Calculated properties

Q: What does PBEsol give for TiFe₂In (P4/mmm)?
A: The lattice parameter a is 3.004 Å, the c-axis lattice parameter is 5.994 Å, the D_calc is 8.421 g/cm³, the mean nearest-neighbour distance is 2.559 Å and the shortest nearest-neighbor distance is 2.515 Å.

Task: estimate the PET-OMat-S (machine-learned potential) result for the point defect Bi_Hg in tiemannite (HgSe) (1 in 16).
Answer: energy of substitution 0.12 eV

Task: estimate the vdW-DF-cx result for the (001) surface of BaAuBiSe₃ (P2₁/m) (9.1 Å film) (remark: doubtful: it includes the strain energy of another functional's geometry).
Answer: surface energy per unit area 0.47 J/m^2

Task: estimate the r²SCAN result for Nb₂CrB₂ (P4/mbm).
Answer: cell volume per atom 11.4 A^3/atom

Task: estimate the PBEsol result for the point defect Ga_Ge in Ca₂Cu₃Ge (P6₃/mmc) (1 in 6).
Answer: electronic DOS in a window of about ±0.4 eV centered on the Fermi energy 0.397 states/eV per atom

Q: What does PET-OMAD-S (machine-learned potential) give for GaAl₃N₂P₂ (P3m1)?
A: The lowest optical phonon frequency at Γ (imaginary shown as negative) is 77.60 cm⁻¹.

Q: What does PBEsol+DMFT give for the (0001) surface of Mn (P6₃/mmc) (5.9 Å film)?
A: The highest long-lived on-site d-electron moment in the paramagnetic (PM) phase is 1.190 μ_B, the maximum equal-time d-shell moment is 2.444 μ_B and the quasiparticle mass enhancement 1/Z is 2.331.

Q: What does r²SCAN give for Li4Si2Se3S3 (P1)?
A: The bulk modulus B is 36 GPa.

Task: estimate the PBEsol+D3(BJ) result for the neutral point defect Mgᵢ in Mg₂Au (Pnma) (24-atom cell).
Answer: electronic DOS in a window of about ±0.4 eV centered on the Fermi energy 0.308 states/eV per atom

Q: What does HSE06 give for the (010) surface of BiIn₂GaS₆ (P2₁/m) (5.7 Å film)?
A: The surface energy per unit area is 0.43 J/m^2.

Q: What does r²SCAN give for the point defect Ag_Au (site 2 of 5) in Au₁₄ZnIn (P4/mmm) (1 in 28)?
A: The electronic DOS in a window of about ±0.4 eV centered on the Fermi energy is 0.306 states/eV per atom.

Q: What does PBEsol give for the point defect B_O in quadruple perovskite LaCr₄Cu₃O₁₂ (1 in 24)?
A: The energy of substitution is 5.10 eV.

Q: What does OFR2 give for the neutral point defect V_Pd in Mg₄RhPd₂Ag (R3̄m) (32-atom cell)?
A: The electronic DOS in a window of about ±0.4 eV centered on the Fermi energy is 0.402 states/eV per atom.

Q: What does LDA give for the (100) surface of SrMnSi (P4/nmm) (5.9 Å film)?
A: The net magnetization is 0.56 Bohr magnetons per atom.

Q: What does HISS give for ScCo₆Ge₆ (P6/mmm)?
A: The electronic DOS in a window of about ±0.4 eV centered on the Fermi energy is 0.252 states/eV per atom.

Task: estimate the BEEF-vdW result for TaSn2 (P3212).
Answer: electronic DOS in a window of about ±0.4 eV centered on the Fermi energy 0.434 states/eV per atom

Q: What does HLE17 give for the point defect As_O (site 6 of 8) in LaTiNO₂ (P1) (12.5% As) (remark: doubtful)?
A: The net magnetic moment of the simulation cell (spin only) is 0.125 μ_B and the largest local magnetic moment (spin contribution) is 0.053 μ_B.

Q: What does r²SCAN give for a (110) slab of Y₃ScIn₄ (about 10 Å thick)?
A: The theoretical E_gap is 0.00 eV.

Q: What does PET-OMat-S (machine-learned potential) give for the point defect Y_Ta in wolframite-type GaTaO₄ (1 in 4)?
A: The energy of substitution is 3.46 eV.

Task: estimate the HSE06 result for the point defect As_Al in 2H delafossite AgAlO₂ (12.5% As).
Answer: lattice parameter a 2.934 Å, c-axis lattice parameter 12.27 Å, avg. dopant–NN distance (6 neighbors) 2.075 Å and ΔV_atom/V_atom 3.647 %

Q: What does MS0 give for the point defect Ta_Mg in CaTi2O4-type MgAl₂O₄ (1 in 10)?
A: The net magnetic moment of the simulation cell (spin only) is 1 μ_B and the largest local magnetic moment (spin contribution) is 0.718 μ_B.

Q: What does PET-OMat-S (machine-learned potential) give for the neutral point defect Agᵢ in CaAgZnSi₂ (I4̄m2) (25-atom cell, from the pure elements)?
A: The energy of formation is 2.26 eV.

Task: estimate the PET-OMat-S (machine-learned potential) result for TaMo₃W₄B₄ (Amm2).
Answer: cell volume per atom 12.5 A^3/atom

Q: What does HSE06 give for Cr substituting for Mo (12-fold site) in Mo3B2 (P4/mbm) (1 in 18)?
A: The electronic DOS in a window of about ±0.4 eV centered on the Fermi energy is 0.402 states/eV per atom.

Q: What does PBEsol give for the point defect Nb_Sc (site 2 of 3) in Sc₅Ir₆Sn (C2/m) (1 in 10)?
A: The energy of substitution is 1.42 eV.

Task: estimate the PET-MAD-S 1.6 (machine-learned potential) result for Ga₂BiSb (P4̄m2).
Answer: E_mix (ref. GaSb and GaBi, both F4̄3m) 9.340 meV/atom

Task: estimate the PBEsol result for HfTeH2 (R3m).
Answer: elastic constant C44 46.08 GPa, νH 0.226, longitudinal sound speed in the polycrystalline material 4.414 km/s, polycrystalline transverse sound velocity 2.627 km/s and Debye characteristic temperature from elastic data 365.1 K

Q: What does PBEsol give for the (001) surface of Mn3Si (Pmmn) (12.7 Å film) (remark: doubtful)?
A: The electronic DOS in a window of about ±0.2 eV centered on the Fermi energy is 0.995 states/eV per atom, the spin polarization P close to the Fermi level is 5.89 % and the largest local magnetic moment (spin contribution) is 2.489 μ_B.

Task: estimate the SOGGA result for the (100) surface of Zr2Ni2Sn (P42/mnm) (14.0 Å film).
Answer: theoretical E_gap 0.00 eV

Q: What does HISS give for the neutral point defect V_Cu in Sc₂IrCu (Fm3̄m) (32-atom cell)?
A: The electronic DOS in a window of about ±0.4 eV centered on the Fermi energy is 0.452 states/eV per atom.

Task: estimate the HSE06 result for the (010) surface of Au₃Ge₂ (P1̄) (15.8 Å film).
Answer: theoretical E_gap 0.00 eV

Q: What does r²SCAN+D3(BJ) give for Na substituting for Hf (site 3 of 3) in Hf5Ti2C7 (P-1) (1 in 10)?
A: The electronic DOS in a window of about ±0.4 eV centered on the Fermi energy is 0.254 states/eV per atom.